[a mean-field microkinetic model on RPBE//rev-vdW-DF2 (worse than guessing on published processes)] thermal ALD of Ru on Ru(0001) from Ru(C6H6)(chd), then O3, doses: 10 Pa for 2 s then 100 Pa for 10 s, with 5 s purges, chd: 1,3-cyclohexadiene (remark: this model missed its lab check; depends on steps whose barriers are unknown; the model has no sink for the precursor's carbon, so any that stays limits growth; no growth of Ru, with solid RuO2 favoured; that may be false, as this functional puts deposition too far uphill): net growth per cycle (GPC) of Ru at 100 °C = 0.00 atoms/nm², net growth per cycle (GPC) of Ru at 200 °C = 0.00 atoms/nm², net growth per cycle (GPC) of Ru at 300 °C = 0.00 atoms/nm²